When ordered Sc₄.₅Al₁.₅N [No. 164] is calculated with LDA, the mean density of states in a window of roughly ±0.4 eV centred on E_F is 0.781 states/eV per atom. When TaBi₂PO₁₀ [No. 69] (at p = 8 GPa) is calculated with LDA, the mean density of states in a window of roughly ±0.4 eV centred on E_F is 0.269 states/eV per atom.